First-principles data

r²SCAN run on Bi2HgO6 [P42/mnm] finished: bulk modulus = 140 GPa
r²SCAN run on Ni2Pd3Au [Pmma, orthorhombic] finished: bulk modulus = 183 GPa
r²SCAN+U run on Cu4O3 [I41/amd] finished: bulk modulus = 137 GPa
r²SCAN+U run on Ac2FeAlO6 [P4/nbm, tetragonal] finished: bulk modulus = 189 GPa
r²SCAN+rVV10 run on In2Se2S [Cc, monoclinic] finished: bulk modulus = 28 GPa
r²SCAN+rVV10 run on Pb2SnGeTe4 [Imma, orthorhombic] finished: bulk modulus = 47 GPa
r²SCAN+U+rVV10 run on LiFe3O2Cl6 [P-3m1, trigonal] finished: bulk modulus = 33 GPa
r²SCAN+U run on GdCrO4 [I4_1/amd, tetragonal] finished: bulk modulus = 133 GPa
r²SCAN+rVV10 run on Na4CdO3 [P2_1/c, monoclinic] finished: bulk modulus = 63 GPa
r²SCAN run on FeCo4 [I4/m, tetragonal] finished: bulk modulus = 202 GPa
r²SCAN run on Cs2SnI4Cl2 [C2/m, monoclinic] finished: bulk modulus = 9 GPa
r²SCAN run on Y2Mn3Se3Br6 [R3c, rhombohedral] finished: bulk modulus = 14 GPa
GGA-PBEsol run on Fe7Ga4Al4 [P-43m, cubic] finished: bulk modulus = 179 GPa
r²SCAN run on Mn3Hg [P-4m2, tetragonal] finished: bulk modulus = 81 GPa